| compound | case | method | remark | Franck–Condon (vertical) transition level from charge +1 to 0, above E_v of a-Y2O3 [eV] | ionic relaxation energy in charge state 0 after a vertical transition from charge state +1 [eV] | Franck–Condon (vertical) transition level from charge 0 to +1, above E_v of a-Y2O3 [eV] | ionic relaxation energy in charge state +1 after a vertical transition from charge state 0 [eV] | mass-weighted atomic displacement on charge capture or emission, ΔQ (+1/0) [amu^½ Å] |
|---|---|---|---|---|---|---|---|---|
| O vacancy near the amorphous Y2O3/amorphous SiO2 interface | 5.3 Å into the amorphous Y2O3 from interface 1, at a site bonded to 3 Y | HSE06 | one site in one model; this method missed its lab check; includes rebonding | 4.94 | 0.86 | 3.07 | 1.00 | 6.9 |